DFT results

Within r²SCAN, 90° Shockley partial dislocation with an Al interstitial in silicon [Fd3̄m] (Burgers vector 1/6⟨112⟩, line along ⟨110⟩, glide plane (111), core structure: glide set, with the single-period reconstruction, one defect per 15.4 Å of line) (remark: this method missed its lab check; the clean core has a lower form, which was corrected for) is found to have a segregation energy to the dislocation with EF at VBM + 0.08 eV, sign chosen so that positive means attraction of 0.92 eV and a segregation energy to the dislocation with EF at VBM + 0.59 eV, sign chosen so that positive means attraction of 1.30 eV.
As on Ga's site at the As core of the perfect 60° dislocation in GaAs [F-43m] (Burgers vector 1/2⟨110⟩, line along ⟨110⟩, glide plane (111), core structure: glide set, with a 5/7 ring and a single period, one defect per 16.0 Å of line) was studied in HSE06 on r2SCAN geometries (remark: the same calculation in r2SCAN missed its lab check in Si), where its binding energy to the dislocation (positive = attractive) for a mid-gap Fermi level, charge state 0 at the core and +1 in the bulk equals 0.90 eV, its defect–dislocation binding energy for q = +2, positive for attraction equals 0.92 eV, its defect–dislocation binding energy for q = +1, positive for attraction equals 0.75 eV and its defect–dislocation binding energy for q = 0, positive for attraction equals 1.08 eV.
Within RPBE, substitutional Au solute on the Co site at the core of a basal-slip ⟨a⟩ edge dislocation in cobalt [P6₃/mmc] (b = 1/3⟨11-20⟩, line direction ⟨1-100⟩, slip plane (0001), one defect per 8.7 Å of dislocation line) (remark: the same calculation in r2SCAN missed its lab check in other metals) is found to have a defect–dislocation binding energy, positive for attraction of 0.46 eV.
Within dielectric-dependent r2SCAN hybrid on r2SCAN geometries, silver interstitial at the Lomer edge dislocation in germanium [Fd3̄m] (Burgers vector 1/2⟨110⟩, line along ⟨110⟩, glide plane (001), core structure: 5/7 ring, one defect per 16.1 Å of line) (remark: the same calculation in r2SCAN missed its lab check in Si; an electronic state is unsure; the crystal between the cell's cores is strongly sheared) is found to have a defect–dislocation binding energy for q = +1, positive for attraction of 1.15 eV.
Within r²SCAN, substitutional Si on the C site at the interstitial-type Frank partial dislocation in carbon [Fd3̄m] (Burgers vector 1/3⟨111⟩, line along ⟨110⟩, fault plane (111), core structure: 5/7 ring, with every atom fourfold, one defect per 10.1 Å of line) (remark: this method missed its lab check in Si) is found to have a defect–dislocation binding energy for q = 0, positive for attraction of 3.38 eV.
Within HSE06 on r2SCAN geometries, interstitial He at the C core of the vacancy-type Frank partial dislocation in silicon carbide [P6₃mc] (4H polytype, b = 1/4[0001], line direction ⟨11-20⟩, fault plane (0001), lowest-energy core found, one defect every 12.3 Å along the line) (remark: the same calculation in r2SCAN missed its lab check in Si; the clean core has a lower form, which was corrected for; the core shifts or is rebuilt, so it depends on the defects' spacing; an electronic state is unsure) is found to have a segregation energy to the dislocation with EF at VBM + 0.74 eV, sign chosen so that positive means attraction of 0.98 eV and a segregation energy to the dislocation with EF at VBM + 2.27 eV, sign chosen so that positive means attraction of 0.39 eV.
Within HSE06 on r2SCAN geometries, Na_Al at an (a+c)-type threading mixed dislocation in aluminum nitride [P6₃mc] (1/3⟨11-23⟩ dislocation on (11̄00), line parallel to [0001], energetically preferred core among those found, defect–defect distance along the line 10.0 Å) (remark: the same calculation in r2SCAN missed its lab check in Si; may not be converged with the cell's size) is found to have a defect–dislocation binding energy for q = -2, positive for attraction of 2.85 eV and a defect–dislocation binding energy for q = 0, positive for attraction of 4.99 eV.
Copper on the indium sublattice at the In-core 90° Shockley partial dislocation in indium phosphide [F4̄3m] (Burgers vector 1/6⟨112⟩, line along ⟨110⟩, glide plane (111), core structure: glide set, with the double-period reconstruction, one defect per 16.7 Å of line) was studied in dielectric-dependent r2SCAN hybrid on r2SCAN geometries (remark: the same calculation in r2SCAN missed its lab check in Si), where its binding energy to the dislocation, positive if they attract, Fermi level 64% of the way up the gap, charge 0 at the core and -2 in the bulk equals 1.14 eV.